Computed values

At the transition-state theory on r2SCAN+rVV10 level, the reaction Hf(NEtMe)4 → Hf(NEtMe)3* + NEtMe* (Hf(NEtMe)4 = tetrakis(ethylmethylamido)hafnium) on clean a-HfO₂ surface (1.19 nm² cell, gas at 10 Pa) (remark: this method missed its lab check on sticking probabilities; crowded by its periodic images; one patch of a glass that a learned potential made; the adsorbed molecule has a nearly broken bond) shows an Arrhenius activation energy of the reaction from the adsorbed state at 250 °C of 0.39 eV, a log10(A / s⁻¹) for the reaction from the adsorbed state at 250 °C of 12.1 and a log10 k_fwd (k_fwd in s⁻¹, adsorbed reactant) at 250 °C of 8.4. At the transition-state theory on rev-vdW-DF2//r2SCAN+rVV10 level, the reaction N-H* + MoO2Cl2 → N-MoO2Cl* + HCl at a full inhibitor layer of butylamine (bound by BuNH2 → C4H11N*; 1.7 per nm²), less one molecule per cell, on a-Si₃N₄ with 4.3 NH₂/nm² and 4.3 NH/nm² (1.16 nm² cell, gas at 10 Pa) (remark: not checked against measurements; from a constrained structure, not a true saddle; its edge-sharing tetrahedra may be unusually reactive; one patch of a glass that a learned potential made; the products lie above the transition state; the slab has a lower form; with estimated vibrations) shows an Arrhenius activation energy of the reaction from the adsorbed state at 400 °C of 0.56 eV, a log10 k_fwd (k_fwd in s⁻¹, adsorbed reactant) at 400 °C of 9.0 and a log10 of the fraction of impinging molecules that react at 400 °C of 0.0. At the transition-state theory on ωB97M-V//r2SCAN+rVV10 level, the reaction [C4H9O3P]H* + Hf(NMe2)4 → [C4H9O3P]Hf(NMe2)3* + HNMe2 (Hf(NMe2)4 = tetrakis(dimethylamido)hafnium) at a full inhibitor layer of butylphosphonic acid (bound by BuPO3H2 + OH* → PC4H10O3* + H2O; 3.4 per nm²) on amorphous SiO₂ with 4.1×10¹⁴ OH/cm² (1.45 nm² cell, gas at 10 Pa) (remark: not checked against measurements; from a constrained structure, not a true saddle; one patch of a glass that a learned potential made; the slab has a lower form; the top may be a constrained point on the way into the layer; with estimated vibrations) shows an Arrhenius activation energy of the reaction from the adsorbed state at 250 °C of 0.11 eV, a log10 k_fwd (k_fwd in s⁻¹, adsorbed reactant) at 250 °C of 9.3 and a log10 of the fraction of impinging molecules that react at 250 °C of -3.4. At the transition-state theory on rev-vdW-DF2//r2SCAN+rVV10 level, the reaction HfI4 → HfI3* + I* at a full inhibitor layer of pyridine (bound by pyridine → C5H4N* + ½ H2; 4.7 per nm²) on clean W(110) surface (1.48 nm² cell, gas at 10 Pa) (remark: not checked against measurements; from a constrained structure, not a true saddle; the inhibitors move aside, over an unknown barrier; with estimated vibrations) shows an Arrhenius activation energy of the reaction from the adsorbed state at 250 °C of 0.74 eV, a log10 k_fwd (k_fwd in s⁻¹, adsorbed reactant) at 250 °C of 5.0, a log kb (base 10, backward reaction, s⁻¹) at 250 °C of 12.3 and a log10 of the one-way (forward) rate per site in s⁻¹ at 250 °C, with no reverse reaction of -5.8. According to transition-state theory on rev-vdW-DF2//r2SCAN+rVV10, the reaction Ru(EtCp)(NC4H4) → C11H12NRu* + H* (by C-H scission; Ru(EtCp)(NC4H4) = (ethylcyclopentadienyl)(pyrrolyl)ruthenium) at a full inhibitor layer of butanethiol (bound by BuSH → C4H9S* + ½ H2; 5.7 per nm²) on clean Ru(0001) surface (1.57 nm² cell, gas at 10 Pa) (remark: not checked against measurements; from a constrained structure, not a true saddle; the inhibitors move aside, over an unknown barrier; with estimated vibrations) has an Arrhenius activation energy of the reaction from the adsorbed state at 250 °C of 5.53 eV, a log10 k_fwd (k_fwd in s⁻¹, adsorbed reactant) at 250 °C of -40.7 and a log10 of the fraction of impinging molecules that react at 250 °C of -55.5.